crystal, space group, case, method, result
MoSi2-type Ti₂Pd, I4/mmm, "In on the Ti site, sublattice concentration 1/18", LDA, density of states within about 0.4 eV of the Fermi level 0.881 states/eV per atom
CaPdAg, Imma, -, HSE06, density of states within about 0.4 eV of the Fermi level 0.284 states/eV per atom; shear modulus (Hill average) 29.80 GPa; Young's modulus (Hill average) 78.69 GPa; Poisson's ratio (Hill average) 0.320; longitudinal speed of sound in a polycrystal 4.064 km/s; transverse speed of sound in a polycrystal 2.089 km/s
HfZrTi2Si8, Pmm2, "Nb substituting for Zr, 1 in 4", HSE12, density of states within about 0.4 eV of the Fermi level 0.215 states/eV per atom
TiNiSi, P-62m, "neutral Ni vacancy, 27-atom cell", r2SCAN, density of states within about 0.4 eV of the Fermi level 0.628 states/eV per atom